First-principles data

Formula  Symmetry  Method  Calculated E_gap [eV]  lab value
AgGaTe2  I-42d  r²SCAN  0.72  band gap = 1.32 eV (chalcopyrite, direct)